Calculated properties

DFT (LDA) gives substitutional barium on the potassium site in buetschliite (CaK2C2O6) (site fraction 1/8) (remark: doubtful) a total magnetic moment per cell of 0.232 Bohr magnetons and a highest spin magnetic moment among all atomic sites of 0.021 Bohr magnetons. DFT-PBEsol gives a neutral native carbon interstitial in SnSi4C5 [P3m1] (periodic cell with 30 atoms) a total magnetic moment per cell of 2 Bohr magnetons and a highest spin magnetic moment among all atomic sites of 0.345 Bohr magnetons. DFT (LDA) gives a neutral native bismuth interstitial in BiCuSCl2 [Cmcm] (periodic cell with 30 atoms) (remark: doubtful) a total magnetic moment per cell of 0.000 Bohr magnetons and a highest spin magnetic moment among all atomic sites of 0.000 Bohr magnetons. DFT-PBE predicts that a neutral phosphorus monovacancy (site 2 of 2) in Al2In2P3As [Pmm2] (periodic cell with 32 atoms) (remark: doubtful) has a total magnetic moment per cell of 0.328 Bohr magnetons and a highest spin magnetic moment among all atomic sites of 0.028 Bohr magnetons. DFT-PBEsol predicts that a neutral Mo-on-S antisite (site 2 of 4) in W3MoS8 [Pmm2] (24-atom cell) has a total magnetic moment per cell of 2 Bohr magnetons and a highest spin magnetic moment among all atomic sites of 1.593 Bohr magnetons. PBE+D3 predicts that a neutral native cesium interstitial in GaCsS2-mC16 (periodic cell with 32 atoms) has a total magnetic moment per cell of 0.998 Bohr magnetons and a highest spin magnetic moment among all atomic sites of 0.246 Bohr magnetons. BLYP predicts that substitutional zinc on the magnesium site in VMg2Br6 [P-31m] (site fraction 1/6) has a total magnetic moment per cell of 9 Bohr magnetons and a highest spin magnetic moment among all atomic sites of 2.682 Bohr magnetons. PW91 gives In substituting for Si in Zn2SiO4 [I-42d] (1 in 4) a total magnetic moment per cell of 1 Bohr magnetons and a highest spin magnetic moment among all atomic sites of 0.164 Bohr magnetons. DFT-PBEsol predicts that substitutional cadmium on the aluminum site (site 2 of 2) in Al2Ga3InN6 [P3m1] (site fraction 1/6) (remark: doubtful) has a total magnetic moment per cell of 0.439 Bohr magnetons and a highest spin magnetic moment among all atomic sites of 0.096 Bohr magnetons. vdW-DF2 gives substitutional germanium on the boron site in calcite-type aluminum orthoborate (site fraction 1/8) a total magnetic moment per cell of 1 Bohr magnetons and a highest spin magnetic moment among all atomic sites of 0.403 Bohr magnetons. LDA+U gives substitutional phosphorus on the selenium site (site 5 of 6) in ZnCd2Mg3Se6 [Cm] (doped with 8.33% phosphorus) (remark: doubtful) a total magnetic moment per cell of 0.008 Bohr magnetons and a highest spin magnetic moment among all atomic sites of 0.002 Bohr magnetons. DFT-PBEsol gives substitutional gallium on the titanium site (site 2 of 2) in Ti3HfO8 [C2/m] (doped with 8.33% gallium) (remark: doubtful) a total magnetic moment per cell of 0.261 Bohr magnetons and a highest spin magnetic moment among all atomic sites of 0.013 Bohr magnetons. WC gives a neutral zinc monovacancy in chalcopyrite zinc silicon phosphide (periodic cell with 32 atoms) (remark: doubtful: the moment doesn't fit the electron count, so bands are partly filled on this k-mesh) a total magnetic moment per cell of 0.591 Bohr magnetons and a highest spin magnetic moment among all atomic sites of 0.116 Bohr magnetons. DFT-r2SCAN predicts that a neutral tin monovacancy in spinel cadmium stannate (periodic cell with 28 atoms) has a total magnetic moment per cell of 4.002 Bohr magnetons and a highest spin magnetic moment among all atomic sites of 0.710 Bohr magnetons. DFT-r2SCAN gives a neutral native oxygen interstitial in calcite-type iron borate (periodic cell with 40 atoms) a total magnetic moment per cell of 0.000 Bohr magnetons and a highest spin magnetic moment among all atomic sites of 3.921 Bohr magnetons. DFT (LDA) predicts that a neutral arsenic monovacancy in AlGaPAs [R3m] (periodic cell with 28 atoms) has a total magnetic moment per cell of 0.943 Bohr magnetons and a highest spin magnetic moment among all atomic sites of 0.387 Bohr magnetons. HSEsol gives a neutral barium monovacancy in TiSnBa2O6 [Amm2] (periodic cell with 30 atoms) (remark: doubtful) a total magnetic moment per cell of 2 Bohr magnetons. DFT-PBEsol gives substitutional phosphorus on the silicon site (site 1 of 5) in TiSi5C6 [P3m1] (doped with 6.67% phosphorus) (remark: doubtful: the moment doesn't fit the electron count, so bands are partly filled on this k-mesh) a total magnetic moment per cell of 0.800 Bohr magnetons and a highest spin magnetic moment among all atomic sites of 0.152 Bohr magnetons. revTPSS gives a neutral native nitrogen interstitial in half-Heusler lithium zinc nitride (periodic cell with 48 atoms) a total magnetic moment per cell of 1.074 Bohr magnetons and a highest spin magnetic moment among all atomic sites of 0.333 Bohr magnetons. r2SCAN+rVV10 gives a neutral W vacancy in WO3 [P4/nmm] (32-atom cell) a total magnetic moment per cell of 6 Bohr magnetons and a highest spin magnetic moment among all atomic sites of 2.032 Bohr magnetons. DFT-PBE gives substitutional phosphorus on the silicon site (site 4 of 8) in SnGe3Si8 [P3m1] (site fraction 1/24) (remark: doubtful) a total magnetic moment per cell of 0.270 Bohr magnetons and a highest spin magnetic moment among all atomic sites of 0.009 Bohr magnetons. DFT (LDA) gives a neutral F vacancy in CaCrF4 [I4/mcm] (24-atom cell) a total magnetic moment per cell of 17 Bohr magnetons and a highest spin magnetic moment among all atomic sites of 4.641 Bohr magnetons. r2SCAN+rVV10 predicts that substitutional phosphorus on the oxygen site (site 1 of 2) in manganese chromite [I41md] (site fraction 1/16) has a total magnetic moment per cell of 1 Bohr magnetons and a highest spin magnetic moment among all atomic sites of 4.379 Bohr magnetons. DFT-PBEsol predicts that a neutral nitrogen monovacancy (next to 3 Si) in Hf3Si3N8 [R3] (periodic cell with 28 atoms) has a total magnetic moment per cell of 0.947 Bohr magnetons and a highest spin magnetic moment among all atomic sites of 0.162 Bohr magnetons.